## baddeleyite-type hafnium oxide, Sn_Hf defect, N↑ − N↓ equivalent to 1 μB at q = +1 and 0 μB at q = 0
DD-r2SCAN results
remark: the host also self-traps holes; such values missed their lab check
Franck-Condon photoionization energy for hole release from charge +1: 1.98 eV